When a Hf atom (bonded to 6 O at 2.08 to 2.34 Å; 2.1 Å from the defect's centre; 1.1 Å into the orthorhombic Hf0.5Zr0.5O2 from the interface) at an O vacancy (charge -1; spin moment 1 μB; at the interface) in a stack of o-Hf₀.₅Zr₀.₅O₂(100)/a-Al₂O₃ heterostructure is calculated with PBEsol ΔSCF on HSE06 geometries (remark: atoms' shifts narrowly missed their lab check; one small model of the interface; the alloy is an ordered stand-in; includes a move of the unpaired electrons, which photoemission may not show; the frozen core made Hf's shifts 21% too large in test molecules), the core-hole screening contribution to the Hf 4f BE shift, referenced to the average over interior sites of defect-free o-Hf₀.₅Zr₀.₅O₂ is -0.64 eV.